According to r2SCAN on HSE06 geometries, Hf-site vanadium in monoclinic hafnium oxide (spin-3/2 center with charge -2 and roughly C1 symmetry) has a total net spin on hafnium atoms of 0.09 electrons, a total net spin on oxygen atoms of 0.27 electrons and a total net spin on vanadium atoms of 2.64 electrons.